Calculated properties

formula; symmetry; case; functional; result
ScAuAl; P-62c; +1.6% biaxial strain in the (10-10) plane, other dimensions held; GGA-PBEsol; mean nearest-neighbour distance 2.728 Å
BaGd2Se3 (barium gadolinium selenide); C2/m, #12; +1.6% equibiaxial strain in (100), other strain components zero; GGA-PBEsol; "mean nearest-neighbour distance 2.969 Å; distance from barium to the closest atom in its first coordination shell 3.216 Å; d_max from Ba to its first coordination shell 3.239 Å"
MgTi2O4 (magnesium titanium oxide); Fd-3m, #227; ε = +2.4% along [111], all other strain components zero; r²SCAN; "mean nearest-neighbour distance 1.998 Å; distance from titanium to the closest atom in its first coordination shell 2.060 Å; d_max from Ti to its first coordination shell 2.064 Å"
HfLu2N2S2; I4/mmm, #139; lattice fixed to that of Ce2HfN2S2; GGA-PBEsol; "mean nearest-neighbour distance 2.384 Å; mean bond length between the Lu site and its 14 nearest neighbours 3.036 Å"
Ba-Au compound BaAu2; Imma, #74; lattice fixed to that of BaHg2; r²SCAN; "mean nearest-neighbour distance 3.192 Å; mean bond length between the Au site and its 10 nearest neighbours 3.473 Å"
InAl3As2P2; P3m1; -1.5% uniaxial strain along [11-20], other dimensions held; HSE; "mean nearest-neighbour distance 2.409 Å; distance from phosphorus to the closest atom in its first coordination shell 2.360 Å; d_max from P to its first coordination shell 2.492 Å"
RhSSb; Pmn21, #31; ε = +1.5% along [100], all other strain components zero; r²SCAN; "mean nearest-neighbour distance 2.466 Å; distance from antimony to the closest atom in its first coordination shell 2.528 Å; d_max from Sb to its first coordination shell 2.579 Å"
AlLaO6ScY; R3, #146; +1.6% equibiaxial strain in (0001), other strain components zero; GGA-PBEsol; "mean nearest-neighbour distance 2.030 Å; distance from aluminum to the closest atom in its first coordination shell 1.928 Å; d_max from Al to its first coordination shell 1.949 Å"
Ag-Cr-Rh compound AgCrRh2; P4/mmm, #123; lattice fixed to that of MgCrRh2; r²SCAN; "mean nearest-neighbour distance 2.593 Å; mean bond length between the Ag site and its 14 nearest neighbours 2.876 Å"
Al6As3In2Sb5; P3m1, #156; -1.5% equibiaxial strain in (0001), other strain components zero; r²SCAN; "mean nearest-neighbour distance 2.573 Å; distance from arsenic to the closest atom in its first coordination shell 2.447 Å; d_max from As to its first coordination shell 2.646 Å"
La-Cu compound La3Cu; Pnma, #62; +1.5% equibiaxial strain in (001), other strain components zero; r²SCAN; "mean nearest-neighbour distance 3.001 Å; distance from copper to the closest atom in its first coordination shell 2.992 Å; d_max from Cu to its first coordination shell 3.088 Å"
KFeSe2 (potassium iron selenide); C2/c, #15; +1.5% equibiaxial strain in (001), other strain components zero; r²SCAN; "mean nearest-neighbour distance 2.626 Å; distance from potassium to the closest atom in its first coordination shell 3.430 Å; d_max from K to its first coordination shell 3.630 Å"
InF3 (indium fluoride); R-3c, #167; under biaxial strain of -1% in the (0001) plane; r²SCAN; "mean nearest-neighbour distance 2.082 Å; distance from fluorine to the closest atom in its first coordination shell 2.082 Å; d_max from F to its first coordination shell 2.082 Å; lattice strain perpendicular to the (0001) planes 0.696 %"
Ca6HfS8 (calcium hafnium sulfide); Fm-3m, #225; ε = +3% along [111], all other strain components zero; HSE; "mean nearest-neighbour distance 2.724 Å; distance from sulfur to the closest atom in its first coordination shell 2.577 Å; d_max from S to its first coordination shell 2.883 Å"
Bi3ClO4; P4/mmm, #123; lattice fixed to that of Bi3O4Br; r²SCAN; "mean nearest-neighbour distance 2.436 Å; mean bond length between the Cl site and its 20 nearest neighbours 3.679 Å"
Y-Ta-Mn compound YTa4Mn5; P4/mmm, #123; lattice fixed to that of YHf4Mn5; GGA-PBEsol; "mean nearest-neighbour distance 2.693 Å; avg. 1NN shell distance (Ta site) 2.814 Å"
Ni2HgGa; P42/mmc; on the lattice of Ir2HgGa; r²SCAN; "mean nearest-neighbour distance 2.618 Å; mean bond length between the Ni site and its 12 nearest neighbours 2.802 Å"
Ag-Zn compound AgZn5; Cmmm, #65; ε = -2.25% along [010], all other strain components zero; r²SCAN; "mean nearest-neighbour distance 2.677 Å; distance from zinc to the closest atom in its first coordination shell 2.653 Å; d_max from Zn to its first coordination shell 2.768 Å"
Zr5S4 (zirconium sulfide); I4/m, #87; +1.5% equibiaxial strain in (001), other strain components zero; r²SCAN; "mean nearest-neighbour distance 2.656 Å; distance from zirconium to the closest atom in its first coordination shell 2.647 Å; d_max from Zr to its first coordination shell 3.049 Å"
Ta-Mo-Os compound Ta2MoOs; Fm-3m, #225; lattice fixed to that of Ta2MoFe; r²SCAN; "mean nearest-neighbour distance 2.713 Å; mean bond length between the Os site and its 8 nearest neighbours 2.713 Å"
Li-Cu compound Li8Cu; I4/mmm, #139; +2% equibiaxial strain in (100), other strain components zero; r²SCAN; "mean nearest-neighbour distance 2.773 Å; distance from copper to the closest atom in its first coordination shell 2.806 Å"
Zr-Co-Ni-Cu compound ZrCoNiCu; Pmmm, #47; lattice fixed to that of TiCoNiCu; GGA-PBEsol; "mean nearest-neighbour distance 2.460 Å; mean bond length between the Zr site and its 12 nearest neighbours 2.535 Å"
Ge2HfO8Ti; Imm2, #44; +1.5% equibiaxial strain in (001), other strain components zero; HSE; "mean nearest-neighbour distance 1.911 Å; distance from germanium to the closest atom in its first coordination shell 1.868 Å; d_max from Ge to its first coordination shell 2.049 Å"
stannite-type CdCu2Se4Sn; -; sheared by +4.5% between the [100] and [001] axes; r²SCAN; "mean nearest-neighbour distance 2.469 Å; distance from tin to the closest atom in its first coordination shell 2.576 Å; d_max from Sn to its first coordination shell 2.594 Å"
Cd3S2Sn2Te3; R3m, #160; lattice fixed to that of Mg3Sn2S2Te3; r²SCAN; "mean nearest-neighbour distance 2.882 Å; mean bond length between the Cd site and its 6 nearest neighbours 2.888 Å"
Ta-V-Co compound Ta5VCo10; Immm, #71; +3% equibiaxial strain in (001), other strain components zero; GGA-PBEsol; "mean nearest-neighbour distance 2.497 Å; distance from vanadium to the closest atom in its first coordination shell 2.440 Å; d_max from V to its first coordination shell 2.581 Å"
Al2GaPAs2; Imm2; +4.5% shear strain between [100] and [001]; GGA-PBEsol; "mean nearest-neighbour distance 2.387 Å; distance from aluminum to the closest atom in its first coordination shell 2.369 Å; d_max from Al to its first coordination shell 2.468 Å"
Mg3CuTi4N8 (magnesium copper titanium nitride); P1, #1; lattice fixed to that of Mg3CdTi4N8; r²SCAN; "mean nearest-neighbour distance 1.977 Å; mean bond length between the Cu site and its 4 nearest neighbours 2.097 Å"
TaTi2Se6 (tantalum titanium selenide); C2/m, #12; lattice fixed to that of TaSn2Se6; r2SCAN+D3(BJ); "mean nearest-neighbour distance 2.592 Å; mean bond length between the Ti site and its 6 nearest neighbours 2.633 Å"
Hf2NbS5Te; Cm, #8; ε = -1.5% along [100], all other strain components zero; r2SCAN+D3(BJ); "mean nearest-neighbour distance 2.529 Å; distance from sulfur to the closest atom in its first coordination shell 2.480 Å; d_max from S to its first coordination shell 2.541 Å"
C4H11NO2S; Pmn21, #31; sheared by +2.25% between the [100] and [001] axes; HSE06+D3; "mean nearest-neighbour distance 1.155 Å; distance from hydrogen to the closest atom in its first coordination shell 1.018 Å; d_max from H to its first coordination shell 1.091 Å"
FeNi2Ag; P4/mmm; on the lattice of FePd2Ag; GGA-PBEsol; "mean nearest-neighbour distance 2.571 Å; mean bond length between the Ni site and its 12 nearest neighbours 2.736 Å"